In$_{2}$AlP$_{2}$As (I$\bar{4}$m2, #119), -0.8% (001) biaxial strain by LDA -> strain energy E$_{s}$ 0.952 meV/atom, mean in-plane normal stress in the tension-positive convention -0.801 GPa